First-principles data

Q: What does r2SCAN-D4//ωB97X-D3(BJ) give for the gas-phase IrF6···BH3 adduct formed prior to ligand exchange to IrHF5 and BH2F (quartet state) (remark: not checked against measurements; strong spin-orbit coupling is left out)?
A: The enthalpy at 298 K relative to the separated reactants is -44.4 kJ/mol.

Task: estimate the r2SCAN+rVV10 result for the reaction MoCl5 → MoCl4* + Cl* at a full inhibitor layer of 1-hexyne (bound by BuCCH → C6H9* + ½ H2; 5.9 per nm²), less one molecule per cell, on clean (110) facet of Mo (surface cell area 1.54 nm²) (remark: not checked against measurements; from a constrained structure, not a true saddle; the inhibitors move aside, over an unknown barrier; the top may be a constrained point on the way into the layer).
Answer: transition-state energy (relative to the separated reactants) -0.83 eV

Q: What does r2SCAN ΔSCF on r2SCAN+rVV10 geometries give for a C atom (bonded to H and 2 N, and to Ru of the surface; one of 2 alike) of intact adsorbed 1,2,4-triazole on uncovered (0001) face of ruthenium (surface concentration Γ = 0.99 nm⁻²) (remark: not checked against measurements)?
A: The core-level C 1s binding-energy shift (relative to C bonded to H and 2 N in gaseous triazole, 1.32 and 1.36 Å from its heavy neighbours, after adding the adsorbate-free surface's work function) is -1.30 eV, the initial-state part of the C 1s shift (relative to C bonded to H and 2 N in gaseous triazole, 1.32 and 1.36 Å from its heavy neighbours, after adding the adsorbate-free surface's work function) is 2.32 eV and the final-state (screening) part of the C 1s shift (relative to C bonded to H and 2 N in gaseous triazole, 1.32 and 1.36 Å from its heavy neighbours, after adding the adsorbate-free surface's work function) is -3.62 eV.

Task: estimate the r2SCAN + spin-orbit coupling result for Zr2Au [I4/mmm] (relaxed using the r2SCAN functional) (remark: the lattice has imaginary phonons at 295 K in one or more functionals).
Answer: mean Fermi velocity 5.20 ×10⁵ m/s

Task: estimate the optB88-vdW//rev-vdW-DF2 result for HCl(ads) → Cl(ads) + H(ads) on Rh(111) at 6.0 nm⁻² N precoverage (supercell area of 1.01 nm²) (remark: the same calculation in rev-vdW-DF2 missed its lab check on clean surfaces' barriers; the layer has a lower arrangement that the search missed; the layer rearranges into a lower form than its reference).
Answer: activation barrier from the adsorbed reactant 0.09 eV

Q: What does PBEsol ΔSCF on r2SCAN+rVV10 geometries give for a C atom (in C4F5; bonded to 2 F and C, and to O of the surface) of reacted hexafluorobutadiene (split into C4F5 (on Hf and O) and F (on Hf)) on pristine (-111) facet of m-HfO2 (surface concentration Γ = 0.76 nm⁻²) (remark: its lab check passed, but had no case like this; other products may be lower)?
A: The core-level C 1s binding energy (from the vacuum level of the adsorbate-free surface, calibrated to one measured line) is 296.35 eV.

Task: estimate the LAK on r2SCAN geometries result for an O atom (bonded to 1 In, 1 Ga and 1 Zn; 3.18 Å from the defect) at interstitial H (charge -1; as a hydroxyl; nearest metals In at 2.6 Å, In at 2.6 Å, Ga at 2.7 Å, Ga at 2.8 Å and In at 2.8 Å) in amorphous InGaZnO4 with a low mass density of 5.24 g cm⁻³ (remark: such values missed their lab check; a learned potential made the glass; metals trap two of the electrons, and in HSE06 such forms are almost never as stable as charge +1).
Answer: quadrupole coupling C_Q of ¹⁷O 4.59 MHz

Q: What does rev-vdW-DF2 give for HO2 adsorbed on bare Cu(111) (coverage 1.14 per nm², reacted: split into OH (on Cu) and O (on Cu), 1 O-O bond opened) (remark: the same calculation in r2SCAN+rVV10 missed its lab check; other products may be lower)?
A: The reactive adsorption energy from the gas (negative if exothermic) is -4.27 eV.

Task: estimate the PBE0-D3(BJ)//ωB97X-D3(BJ) result for the gas-phase reaction e + SiFClBrI → SiClBrI + F⁺ + 2e (remark: not checked against measurements).
Answer: thermochemical threshold energy at 0 K 23.53 eV

Task: estimate the PBE0-D3(BJ)//ωB97X-D3(BJ) result for the gas-phase dissociative electron attachment e⁻ + HfMe3 → HfMe2 + CH3⁻ (remark: not checked against measurements; the spin-orbit correction may lower a closed shell slightly too much).
Answer: thermochemical threshold energy at 0 K 3.21 eV

Task: estimate the scalar-relativistic PBE0 result for an isolated pair of neutral Rb and Mo atoms (lowest electronic state found, classical scattering by the repulsive part of the potential, by centre-of-mass energy) (remark: not checked against measurements).
Answer: momentum-transfer cross section (at 100 eV) 4.89 Å², momentum-transfer cross section (at 300 eV) 3.07 Å², momentum-transfer cross section (at 1000 eV) 1.64 Å² and momentum-transfer cross section (at 3000 eV) 0.854 Å²

Q: What does LAK on r2SCAN geometries give for a Ga atom (neighbours O at 1.86, 1.86, 1.89 and 1.99 Å; nearest metal Ga at 3.05 Å; 3.23 Å from the defect) at an O vacancy (charge +1; the missing O was bonded to 3 Ga; nearest metals Ga at 1.6 Å, Ga at 1.9 Å, Ga at 2.1 Å, Zn at 3.2 Å and Ga at 3.2 Å) in amorphous gallium zinc oxide with an atomic Ga:Zn ratio of 2:1 (remark: not checked against measurements; a learned potential made the glass; the isotropic part lacks core polarization; this form is never the stable one in HSE06)?
A: The isotropic ⁶⁹Ga hyperfine coupling is 59.9 MHz, the principal ⁶⁹Ga hyperfine value (smallest in size) is 56.6 MHz, the principal ⁶⁹Ga hyperfine value (middle in size) is 57.3 MHz and the principal ⁶⁹Ga hyperfine value (largest in size) is 65.9 MHz.

Q: What does r2SCAN+rVV10//rev-vdW-DF2 give for Al(C2H5)3 adsorbed on Al-terminated θ-CuAl2(001) precovered with 1.1 acac per nm² (1.83 nm² cell, acac: acetylacetonate) (remark: the same calculation in rev-vdW-DF2 missed its lab check on clean surfaces; the surface itself rearranges; it may split as it lands)?
A: The adsorption energy (negative if bound) is -1.58 eV.

Task: estimate the harmonic transition-state theory on r2SCAN+rVV10//rev-vdW-DF2 result for the reaction MoOCl4* → MoOCl3* + Cl* on Si-terminated Mo3Si(110) (remark: the same calculation in rev-vdW-DF2 missed its lab check on barriers).
Answer: log10 of the forward rate constant in s⁻¹ (200 °C) 12.0, log10 of the forward rate constant in s⁻¹ (300 °C) 12.1, log10 of the forward rate constant in s⁻¹ (400 °C) 12.2, log10 of the backward rate constant in s⁻¹ (300 °C, per site at unit coverages) 8.1 and log10 of the reaction probability per collision from the gas (300 °C) 0.0

Q: What does PBE0-D3(BJ) give for the gas-phase reaction RuCp(SiH3)(CO)2 → Ru(SiH3)(CO)2 + Cp?
A: The shortest Ru-C distance to the leaving ligand in the reactant is 2.248 Å, the longest Ru-C distance to the leaving ligand in the reactant is 2.275 Å, the total Wiberg-Mayer bond order to the leaving ligand is 1.11, the Bader charge on the leaving ligand in the reactant is -0.18 e and the electronic dissociation energy to unrelaxed fragments is 520 kJ/mol.

Task: estimate the r2SCAN+rVV10 result for Pbcn-phase HfO2 with Cd substituting 6.25% of the cations, compensated by O vacancies at 3.12% of O sites (σ = 0, single SQS configuration, Hf30Cd2O62) (remark: not checked against measurements).
Answer: computed band gap (counting any defect levels) 3.40 eV

Q: What does r2SCAN+rVV10 give for the reaction Si-C + H2O → Si-OH + H-C of one molecule with one Si-C bond in amorphous SiBCN network in which 8% of the atoms are hydrogen (simulation cell Si28B24N54C8H10) (pre-reactive complex, one typical scissile bond (1.9 Å), attack at Si bearing 2 N and 2 C, leaving-group C attached to 2 B and 2 Si at 95°, 115° and 130° to the scissile bond) (remark: the glass is a bond-switching model)?
A: The Bader charge of the attacked Si is 2.89 e, the Bader charge of the leaving C is -2.62 e, the Bader charge of the molecule's O is -1.29 e and the Bader charge of the transferred H is 0.62 e.

Task: estimate the r2SCAN-D4//PBE0-D3(BJ) result for the gas-phase reaction SnH3(iBu) → SnH4 + Me2C=CH2 (remark: not checked against measurements).
Answer: activation enthalpy at 298 K (one step) 287.6 kJ/mol

Q: What does ωB97M(2)//PBE0-D3(BJ) give for the gas-phase reaction TaCl4(NEtMe) → TaCl4 + NEtMe (remark: not checked against measurements)?
A: The bond dissociation enthalpy at 298 K is 322.4 kJ/mol.

Task: estimate the r2SCAN + Boltzmann transport with a constant relaxation time result for Na2Au [I4/mcm] (relaxed using the r2SCAN functional) (remark: this method missed its lab check on Hall coefficients for a constant mean free path; a component's sign depends on the scattering that is assumed; so anisotropic that a polycrystal's value can lie far from the mean).
Answer: ordinary weak-field Hall coefficient at 295 K (negative if electron-like) (field along a) -1.35 ×10⁻¹⁰ m³/C, ordinary weak-field Hall coefficient at 295 K (negative if electron-like) (field along c) 1.78 ×10⁻¹⁰ m³/C and ordinary weak-field Hall coefficient at 295 K (negative if electron-like) (averaged over directions) -0.310 ×10⁻¹⁰ m³/C

Q: What does r²SCAN give for migration of the Si_In–V_In pair in zinc-blende indium phosphide [F-43m] (path: the lowest for long-range travel, charge -2) (remark: this method missed its lab check)?
A: The lowest principal value of the saddle's elastic dipole less the ground state's orientation average (positive if it expands the crystal) is -4.4 eV, the middle principal value of the saddle's elastic dipole less the ground state's orientation average (positive if it expands the crystal) is -3.8 eV and the highest principal value of the saddle's elastic dipole less the ground state's orientation average (positive if it expands the crystal) is 4.7 eV.

Q: What does LAK on r2SCAN geometries give for an O atom (bonded to 2 Ga and 1 Zn; 2.94 Å from the defect) at an O vacancy (charge +2; the missing O was bonded to 1 In, 1 Ga and 2 Zn; nearest metals In at 2.4 Å, Zn at 2.5 Å, Zn at 2.8 Å, Ga at 3.0 Å and Ga at 3.3 Å) in non-crystalline In–Ga–Zn oxide with [In]:[Ga]:[Zn] = 1:3:2 (remark: such values missed their lab check; a learned potential made the glass)?
A: The quadrupole coupling C_Q of ¹⁷O is -5.02 MHz.

Task: estimate the transition-state theory on rev-vdW-DF2//r2SCAN+rVV10 result for the reaction [C6H5N]H* + Mo(NMe2)4 → [C6H5N]Mo(NMe2)3* + HNMe2 (Mo(NMe2)4 = tetrakis(dimethylamido)molybdenum) at a full inhibitor layer of aniline (bound by aniline + OH* → C6H6N* + H2O; 4.5 per nm²), less one molecule per cell, on amorphous Al2O3 surface with an OH density of 7.2 nm⁻² (surface cell area 1.11 nm², p = 10 Pa) (remark: not checked against measurements; an unconfirmed saddle; its electronic state is in doubt; one patch of a glass that a learned potential made; the separated products may be too high; the slab has a lower form; with estimated vibrations).
Answer: log10 of the net rate per site in s⁻¹, ignoring competing reactions (150 °C) -29.1, log10 of the net rate per site in s⁻¹, ignoring competing reactions (250 °C) -24.5 and log10 of the net rate per site in s⁻¹, ignoring competing reactions (350 °C) -21.4

Task: estimate the transition-state theory on r2SCAN+rVV10 result for the reaction Mo(CO)6 → Mo(CO)5* + CO at a full inhibitor layer of methanesulfonic acid (bound by MeSO3H + OH* → CH3SO3* + H2O; 3.4 per nm²), less one molecule per cell, on amorphous SiO2 surface with an OH density of 4.1 nm⁻² (surface cell area 1.45 nm², p = 10 Pa) (remark: not checked against measurements; one patch of a glass that a learned potential made; the slab has a lower form; with estimated vibrations).
Answer: Arrhenius activation energy of the reaction from the adsorbed state (250 °C) 1.49 eV, log10 of the prefactor of the reaction from the adsorbed state in s⁻¹ (250 °C) 13.1, log10 of the rate constant of the reaction from the adsorbed state in s⁻¹ (250 °C) -1.3, log10 of the reverse rate constant in s⁻¹ (250 °C) 11.6, Arrhenius activation energy of desorption of the gaseous product (250 °C) 0.15 eV and log10 of the prefactor of desorption of the gaseous product in s⁻¹ (250 °C) 13.5